Within RPBE//rev-vdW-DF2, the Al(CH₃)F* fragmentation step giving AlF* + CH₃* on an Mo(110) slab (remark: this method puts whole depositions too far uphill) is found to have a reaction energy with each species adsorbed separately of -0.41 eV.
the gas-phase dissociation WOBr → WBr + O was studied in CCSD(T)//ωB97X-D3(BJ) (remark: not checked against measurements; some of this molecule's thresholds have a large triples correction), where its BDE(0 K) equals 7.60 eV.
Within PBEsol (partly with r2SCAN force constants) + T-matrix and Boltzmann transport, the point defect Ga_{Si} in zinc-blende Ge₀.₅Si₀.₅ [No. 216] (ordered model, charge -1, no free-carrier scattering, 1e20 defects/cm³) (remark: the same calculation in r2SCAN missed its lab check on dopants that give free carriers; the real, disordered material conducts heat much less well) is found to have a lattice thermal conductivity at 300 K with a boundary scattering length of 20 nm of 8.10 W/m-K, a lattice thermal conductivity at 300 K with a boundary scattering length of 100 nm of 17.8 W/m-K and a lattice thermal conductivity at 300 K with a boundary scattering length of 1000 nm of 35.2 W/m-K.
The point defect As_{Ga} in CuAu-I ordered In₀.₅Ga₀.₅As (an ordered alloy, in its lowest form at each charge) was studied in HSE06 hybrid DFT (remark: not checked against measurements), where its thermodynamic transition level ε(+1/0) relative to the valence band maximum at a hydrostatic volumetric strain of -1.5% equals 0.570 eV, its defect level E(+1/0) − Ev, (001) biaxial strain of -2% equals 0.524 eV, its transition level above the valence band top at -1% strain under uniaxial stress along [100] of the tetragonal cell, +1/0 equals 0.501 eV and its transition level above the valence band top at +1% strain under uniaxial stress along [100] of the tetragonal cell, +1/0 equals 0.513 eV.